DFT results

* cubic MgTe2(100)/rhombohedral TeO3(01-12) stack: r²SCAN+rVV10 with HSE06 band edges valence offset (film less substrate) 1.96 eV, conduction offset (film less substrate) 0.558 eV
* P2/c MgWO4(110) on R-3c InF3(10-14): r²SCAN+rVV10 with HSE06 band edges valence offset (film less substrate) 1.78 eV, conduction offset (film less substrate) 0.151 eV